Calculated properties

At the PBEsol level, the W-Re compound W3Re7 in P3m1 shows an average volume per atom of 15.0 A^3/atom.
At the r2SCAN level, zinc-blende GaSb shows an average volume per atom of 28.9 A^3/atom.
According to PET-OMat-S (machine-learned potential), the Zn-Al compound ZnAl2 in I4/mmm (4 GPa) has an average volume per atom of 15.3 A^3/atom.
According to PBEsol, K2NiF4-type Sr2MoO4 (uniaxial strain ∥ [110]: -2.4%) has an average volume per atom of 13.6 A^3/atom.
At the rev-vdW-DF2 level, HfMoSe3Te in P3m1 shows an average volume per atom of 23.4 A^3/atom.
At the PBE level, the La-Pd-Ga compound LaPdGa6 in P4/mmm (under biaxial strain of -2.4% in the (110) plane) shows an average volume per atom of 19.3 A^3/atom.
According to PBEsol, ordered In0.5Al0.5SnO3 in R3 (under biaxial strain of -1% in the (0001) plane) has an average volume per atom of 12.2 A^3/atom.
According to r2SCAN, ZrV3C4 (zirconium vanadium carbide) in R-3m has an average volume per atom of 9.9 A^3/atom.